Calculated properties

hydroxylated wz-ZnO(0001) (5.6 μ-OH nm⁻²), O atom (bonded to O and 2 Zn of the surface) of adsorbed atomic O, coverage 0.92 per nm² by r2SCAN ΔSCF on r2SCAN+rVV10 geometries (remark: not checked against measurements; the slab has an unscreened polarization field; a bond of the surface opens) => initial-state term of ΔEB(O 1s) relative to O attached to 2 H in H2O gas -1.21 eV
hydroxylated hexagonal La2O3(0001) with a surface OH concentration of 10.0 × 10¹⁴ cm⁻², surface O atom (bonded to 2 La, and to Ta of the adsorbate; 0.1 Å above the adsorbate-free surface's top heavy atom) beside the adsorbed product of the step O-H* + Ta(NMe2)5 → O-Ta(NMe2)4* + HNMe2, coverage 0.83 per nm² by r2SCAN ΔSCF on r2SCAN+rVV10 geometries (remark: its lab check passed, but had no case like this; one of several forms of this termination; the surface is metastable, as it has a lower form; the substrate's O line converged slowly; the product may have lower forms) => O 1s core-level shift excluding final-state screening, relative to the same line of the substrate 0.63 eV
uncovered (111) face of Y2O3 in its bixbyite form, O atom (in C5HF6O2; bonded to C, and to 2 Y of the surface) of reacted hexafluoroacetylacetone (enol) (split into C5HF6O2 (on Y) and H (on O)), coverage 0.52 per nm² by r2SCAN ΔSCF on r2SCAN+rVV10 geometries (remark: not checked against measurements; other products may be lower) => initial-state part of the O 1s shift (relative to O bonded to C in gaseous Hhfac) 0.01 eV
bare β-Si3N4 (0001) surface, O atom (in CO; bonded to C) of reacted Mo(CO)6 (split into C5MoO5 (on N and Si) and CO (on N and Si)), coverage 0.67 per nm² by r2SCAN ΔSCF on r2SCAN+rVV10 geometries (remark: not checked against measurements; the surface is metastable, as it has a lower form; other products may be lower) => initial-state part of the O 1s shift (relative to O bonded to C in gaseous hexacarbonylmolybdenum) -2.03 eV
(101)-oriented α-cristobalite SiO2 with a single-silanol surface concentration of 4.9 × 10¹⁴ cm⁻², O atom (in C2H7O3Si; bonded to H and O; accepting an H bond from O, donating an H bond to O) of the adsorbed product of the step O-SiHMe2* + O3 → O-SiMe2(OOOH)* (earlier: SiH2Me2 binds at O-H and loses H as H2), coverage 0.61 per nm² by r2SCAN ΔSCF on r2SCAN+rVV10 geometries (remark: its lab check passed, but had no case like this; the product may have lower forms) => O 1s core-level shift excluding final-state screening, relative to the same line of the substrate 1.48 eV